Simulation summary

| Formula | Space group | Functional | Result |
|---|---|---|---|
| Sc2HfO | Cmmm | DFT (r2SCAN) | density of states N(E) averaged over approximately EF ± 0.2 eV 0.728 states/eV per atom; average Fermi velocity 3.371 10⁵ m/s; unscreened plasma energy averaged over polarisation directions 3.822 eV; direction-averaged ρλ 13.36 10⁻¹⁶ Ω m² |
| InGa3As4 | Pmm2 | HISS | average volume per atom 23.7 Å^3/atom |
| TaRu2Si | P4/mmm | DFT-PBEsol | formation energy from the elements -0.55 eV per atom |
| Sc3C2 | P-3m1 | rev-vdW-DF2 | density of states N(E) averaged over approximately EF ± 0.2 eV 0.502 states/eV per atom |